Simulation summary

| formula | space group | case | theory | remark | result | expt. |
|---|---|---|---|---|---|---|
| delafossite copper indium oxide | No. 166 | - | strained cells' levels (r2SCAN, without spin-orbit coupling) | - | deformation potential E_def of the valence band 1.3 eV | - |
| Pt2FeAgO6 | No. 12 | - | r2SCAN+U | - | formation energy per atom -0.83 eV per atom | - |
| CoFeCaB6 | No. 44 | (130) surface plane | r²SCAN | - | electron work function 4.02 eV | - |
| Ag2HgGeS4 | I-42m | - | r²SCAN | - | density ρ 5.53 g/cc; energy above the lowest-energy combination of other phases 11 meV atom⁻¹; cohesive energy 3.03 eV per atom | Ag2HgGeS4 (orthorhombic): density = 5.629 g/cm³ (X-ray density) |
| TaTiO3N | No. 4 | - | r2SCANh | - | ε∞ 6.96; lowest Γ-point optical vibrational wavenumber 140 1/cm; highest optical phonon frequency for q → 0 including the nonanalytic term 868 1/cm | - |
| MoHfLi2O6 | No. 146 | - | Meep, on r2SCAN+U with the gap of HSE06 | - | wire-grid polarizer extinction ratio at 248 nm 49.6 dB; pass-axis transmittance of the wire grid at 248 nm 41 % | - |
| indium tantalate (InTaO4) | No. 109 | - | r²SCAN | - | shear modulus 83 GPa; E 219 GPa | - |
| orthorhombic LaGaO3 | Pnma | wavelength: 193, thickness: 2000, diameter: 50, bias: 3, gap: HSE06, bands: semilocal | HSE06, with r2SCAN's spin-orbit correction | - | theoretical photodiode band gap 5.45 eV | - |
| Ir2Os2LaSrSi4 | No. 21 | - | r²SCAN | - | density ρ 10.24 g/cc; energy above the lowest-energy combination of other phases 5 meV atom⁻¹; cohesive energy 6.33 eV per atom; electronic density of states at the Fermi level N(EF) 0.36 per eV per atom | - |
| TaLuBa2S6 | No. 14 | - | r2SCAN with the gap of HSE06, with independent particles | - | film extinction coefficient at 193 nm 1.19; thin-film refractive index (n) at λ = 193 nm 2.15 | - |
| Al2Be3Ni | No. 194 | - | r²SCAN | - | magnetization M 0.00 μB/atom | - |
| Y2Ge3 | Fmmm | - | r²SCAN | - | shear modulus 46 GPa; E 115 GPa | - |
| BeAlB | F-43m | - | r2SCAN+rVV10 | - | magnetization M 0.00 μB/atom | - |
| SnZnY | No. 194 | gap: HSE06, wavelength: 365, period: 100, width: 30, height: 150 | Meep, on PBEsol | - | wire-grid polarizer extinction ratio at 365 nm 36.1 dB; pass-axis transmittance of the wire grid at 365 nm 65 % | - |
| NaSbSe2 | R-3m | - | HSE06 with spin-orbit coupling where it matters, averaged at 300 K | - | avg. mh* at the HSE06 level 0.82 m_e | - |
| Na4ScAs | P4/nmm | (001) surface | r²SCAN | - | surface energy per unit area 0.22 J m⁻² | - |
| VHfP | No. 62 | - | r²SCAN | - | shear modulus 122 GPa; E 303 GPa | - |
| SnHf3 | No. 194 | - | r²SCAN | - | spin polarization of the current (negative for minority spin) 0.00 %; minimum plasma energy ħω_p over all directions 2.86 eV; maximum plasma frequency over all directions 3.75 eV; resistivity–mean free path product 17.8 10⁻¹⁶ Ω m²; ρ × λ (best axis) 12.7 10⁻¹⁶ Ω m²; resistivity scaling figure of merit ρ0 × λ (worst axis) 22.1 10⁻¹⁶ Ω m² | - |
| Ag3Mg | No. 123 | spin-orbit: if heavy | r²SCAN | - | r2SCAN square-wire resistivity ρ (w = 8 nm, T = 300 K, any SOC correction included) 12.6 μΩ cm | - |
| Pb2KCsO3 | No. 198 | temperature: 300 | Boltzmann equation in PET-MAD, on a structure that the potential relaxed and DFT didn't | - | mean ratio of phonon linewidth to phonon frequency at room temperature from the Boltzmann equation with MLIP force constants 21.72 % | - |
| Mn3Ni5 | Cmmm | - | r²SCAN | - | formation energy per atom -0.22 eV per atom | - |
| WFeCs4O8 | No. 11 | - | r²SCAN | - | line separation of the ⁵⁷Fe quadrupole doublet 0.07 mm/s | - |
| SnBa4 | No. 125 | - | r²SCAN | - | average volume per atom 56.8 Å3/atom | - |
| TmTh2Pt2AgSn3 | P3m1 | - | HSEsol | 4f moments left out | magnetization M 0.00 μB/atom | - |
| AlTiB4 | No. 191 | - | r2SCAN with the coupling to phonons | - | linear specific heat coefficient at the r2SCAN level 3.16 mJ/(mol K²) | - |
| Lu2PSe | No. 194 | - | r2SCAN+rVV10 | - | shear modulus 65 GPa; E 159 GPa | - |
| NOB2F7 | No. 4 | - | the Bethe-Salpeter equation for an X-ray absorption spectrum (on r2SCAN's bands) | - | BSE absorption cross-section at the first O K-edge peak 9.69 Mb | - |
| MgTeBr | P2/m | - | r2SCAN+rVV10 | - | average volume per atom 27.9 Å3/atom | - |
| Ti3B2C2 | No. 166 | - | GGA-PBEsol | - | formation energy per atom -1.00 eV per atom | - |
| MgPb2S3 | No. 123 | - | r2SCAN+rVV10 | - | density ρ 6.21 g/cc; cohesive energy 3.77 eV per atom | - |
| sodium cuprate(III) (NaCuO2) | No. 59 | temperature: 300 | Boltzmann equation in r2SCAN+U | - | average frequency-normalised phonon broadening at room temperature at the r2SCAN+U level 12.9 % | - |
| BeZnSeS | No. 160 | - | r2SCAN+rVV10 | - | shear modulus 44 GPa; E 111 GPa | - |